Simulation summary

r²SCAN+rVV10 with HSE06 band edges run on Fm-3m CoSi2(111) on P4/nmm SnO(001) (remark: this method failed a lab check: a barrier's change between two metals on one substrate) finished: n-type Schottky barrier height = -0.218 eV, p-type Schottky barrier height = 0.460 eV
r²SCAN+rVV10 run on tetragonal tin(101) on top of cubic V3Sn(111) finished: ideal work of separation = 2.84 J m⁻², minimum distance across the interface d_min = 2.75 Å, Φ(film) − Φ(substrate) = 0.120 eV
r²SCAN run on nickel deposited on amorphous silica (remark: a learned potential made the glass) finished: effective workfunction Φ_eff = 4.53 eV, electrode work function (WF) after interface cleavage = 4.51 eV, W_sep (unrelaxed) = 0.875 J m⁻²
r²SCAN with HSE06 band edges run on nickel antimonide deposited on indium phosphide (100) (remark: this method failed a lab check: a barrier's change between two contacts on one III–V crystal; this method failed a lab check: a barrier's change between two nitrides or other such compounds on Si or Ge) finished: n-type Schottky barrier height = 0.349 eV, p-type Schottky barrier height = 0.988 eV